With HSE, we obtain for rhombohedral ordered SnSe<sub>1.75</sub>S<sub>0.25</sub> (R3m) an energy of mixing from SnS2 and SnSe2 in the Fd-3m structure of 2.754 meV/atom and a hole mass (harmonic mean over directions) of 0.653 m_e. Calculations on rhombohedral zinc gallium oxide (Zn<sub>2</sub>Ga<sub>2</sub>O<sub>5</sub>) (R3m) with r²SCAN yield a volume of 10.9 Å³ per atom.